Simulation summary

Compound; System; Method; Remark; Result
AlH3(N(CH3)3) adsorbed on Mo(110) precovered with 10.7 F per nm²; 1.12 nm² cell; RPBE//rev-vdW-DF2; "the same calculation in rev-vdW-DF2 missed its lab check on clean surfaces; the layer rearranges into a higher form than its reference, and a lower one may exist; an adsorbed state may be short-lived; it may split as it lands; the layer has a lower arrangement that the search missed"; "surface binding energy of the adsorbate, Eb (negative if bound) -2.22 eV; ΔΔE_ads vs. clean surface (positive = weaker binding) 0.38 eV"
TaCl₅ on hydroxylated bixbyite Y₂O₃(111) with 3.1 bridging OH per nm²; coverage 0.52 per nm², intact; r2SCAN+rVV10; "not checked against measurements; at best metastable, as a reacted form is lower in r2SCAN+rVV10; a bond of the surface opens"; adsorption energy, negative when adsorption is favourable -4.16 eV